* SrSnTeO6 (space group P312), (11-20) surface, 5.3 Å film: HISS+SOC theoretical bandgap energy 4.6 eV
* (001)-oriented orthorhombic Pd8InGa2 surface (space group Immm), 6.1 Å film: PBEsol+DMFT theoretical bandgap energy 0.0 eV
* (100)-oriented tetragonal Hf8Sn surface (space group I4/mmm), 9.5 Å film: GGA-PBEsol theoretical bandgap energy 0.0 eV
* (11-20)-oriented trigonal CrMoCN surface (space group P3m1), 4.2 Å film: HSE theoretical bandgap energy 0.0 eV
* Cd3Zn2S2Te3 (space group Imm2): GGA-PBEsol theoretical bandgap energy 0.6 eV
* trigonal Ge2Bi2Se5 (space group P-3m1): evGW0@r2SCAN theoretical bandgap energy 0.6 eV
* Ta4MoCr (space group P4/mmm): LDA theoretical bandgap energy 0.0 eV
* (11-20)-oriented rhombohedral AgGaTe2 surface (space group R3m), 8.9 Å film: HSE theoretical bandgap energy 1.4 eV [lab value: bulk AgGaTe2 (chalcopyrite, I-42d): band gap = 1.32 eV (direct)]
* La3Au4Sn2 (space group C2/m), (010) surface, 9.4 Å film: r²SCAN theoretical bandgap energy 0.0 eV
* Ti2Co2Pd (space group P4/mbm): rev-vdW-DF2 theoretical bandgap energy 0.0 eV
* (10-10)-oriented hexagonal Mg3La3AuIn2 surface (space group P-62m), 13.3 Å film: HSE theoretical bandgap energy 0.0 eV
* (100)-oriented tetragonal CsRbOsO4 surface (space group I-4), 13.2 Å film: HSE theoretical bandgap energy 2.4 eV
* (001)-oriented tetragonal Pb4CdS5 surface (space group I4/m), 5.9 Å film: r²SCAN theoretical bandgap energy 2.2 eV
* Mn2Ge, (10-10)-oriented slab, about 14 Å thick, with Ni for the outermost Mn: HSE theoretical bandgap energy 0.0 eV
* (110)-oriented tetragonal TaMo surface (space group P4mm), 6.8 Å film: HSE theoretical bandgap energy 0.0 eV
* Ni6Zn2Ge, (10-10)-oriented slab, about 12 Å thick (on the ordered crystal's own axes), with Pt for the outermost Ni: HSE theoretical bandgap energy 0.0 eV
* (001)-oriented tetragonal V2MoO6 surface (space group P42/mnm), 12.3 Å film: HSEsol theoretical bandgap energy 0.0 eV
* InAl4PSb4 (space group I-4): HSE12 theoretical bandgap energy 2.0 eV
* (110)-oriented tetragonal Sc3Ru2Al surface (space group P4/mmm), 4.6 Å film: r²SCAN theoretical bandgap energy 0.0 eV
* Nb3Ge2 (space group P4/mbm), (100) surface, 6.8 Å film: HSE03 theoretical bandgap energy 0.0 eV
* (10-11)-oriented rhombohedral AgAsO3 surface (space group R-3), 12.4 Å film: HSE theoretical bandgap energy 2.5 eV
* (100)-oriented tetragonal Cu3Ge surface (space group I4/mmm), 11.0 Å film: HISS theoretical bandgap energy 0.0 eV
* (11-20)-oriented hexagonal ScSH surface (space group P-6m2), 5.2 Å film: HSE03 theoretical bandgap energy 1.6 eV
* rhombohedral CaSn2P2 (space group R-3m): LDA theoretical bandgap energy 0.0 eV